Computed values

At the PBEsol on r2SCAN+rVV10 geometries level, a free-standing (001) film of 6 cation layers cut from polar orthorhombic (Pca21) HfO2 (polar axis c, 1×2 cell, with 2 × (OH⁻ added on the positive face and H⁺ added on the negative face), doped with 1 Al for Hf and 1 interstitial H per 52 Å² cell, dopants in the middle layers) (remark: not checked against measurements) shows a solution energy (taking up corundum and H2O and giving off monoclinic HfO2) of 0.516 eV per Al.